DFT results

Q: What does scalar-relativistic MP2 give for a pair of neutral Tc and Tl atoms in vacuum (lowest electronic state obtained, classical binary collision, repulsive part of the potential only, energy in the centre-of-mass frame) (remark: not checked against measurements)?
A: The momentum-transfer cross section (at 100 eV) is 5.57 Å² and the momentum-transfer cross section (at 300 eV) is 3.60 Å².

Q: What does transition-state theory with Eckart tunneling on PBE0-D3(BJ)//ωB97X-D3(BJ) give for vapor-phase NH₃ addition to MoOCl₄ producing Mo(NH₂)(OH)Cl₄ (remark: not checked against measurements; may be far slower at low pressure)?
A: The log10 of the rate constant in cm³ molecule⁻¹ s⁻¹ (100 °C, high-pressure limit) is -33.1, the log10 of the rate constant in cm³ molecule⁻¹ s⁻¹ (200 °C, high-pressure limit) is -29.0, the log10 of the rate constant in cm³ molecule⁻¹ s⁻¹ (300 °C, high-pressure limit) is -26.2 and the log10 of the rate constant in cm³ molecule⁻¹ s⁻¹ (400 °C, high-pressure limit) is -24.3.